Computed values

a-SiO2 with 4.1 surface OH sites per nm², band of the bend of OH bonded to Si (mixed with the Si-O stretch of OH bonded to Si; motion of the slab's own bonds; the higher in wavenumber of 2 such; one mode per cell) at the reacting site before the step O-H* + SiCl4 → O-SiCl3* + HCl, slab model with a cell area of 1.5 nm²
functional: DFT (PBEsol)
remark: such values missed their lab check in r2SCAN+rVV10; one small patch, and a learned potential made the glass; less sure, as it couples to atoms that were held
harmonic vibrational frequency: 852 cm⁻¹

pristine Si(001)(2×1), band of the antisymmetric Ge-H stretch of GeH2 bonded to Ge and Si (one mode per cell) at the reacting site after the step Ge2H6(g) → Ge2H5* + H* (at neighbouring atoms of two dimers in one row (bare Si and bare Si)), slab model with a cell area of 2.4 nm²
functional: rev-vdW-DF2
remark: the product may have lower forms
harmonic vibrational frequency: 2064 cm⁻¹

β-Si3N4(0001) with 6.0 Si-H and 6.0 NH per nm², band of the antisymmetric Si-N stretch of NH bonded to two Si (mixed with the bend of SiH bonded to three N; bend of NH bonded to two Si; 9 modes per cell), slab model with a cell area of 1.5 nm²
functional: DFT (PBEsol)
remark: such values missed their lab check in r2SCAN+rVV10
intensity-weighted harmonic frequency ΣI_iω_i/ΣI_i: 901 cm⁻¹

monoclinic HfO2 (P21/c), Si on Hf's site, charge -1, C1 symmetry, local vibrational mode: the 2nd highest of 2, mainly a stretch of O-Si
functional: r2SCAN meta-GGA
remark: its lab check passed, but had no case like this; may lie within the host's longitudinal optical band
harmonic frequency: 844 cm⁻¹
harmonic frequency with the defect's ²⁸Si replaced by ³⁰Si: 838 cm⁻¹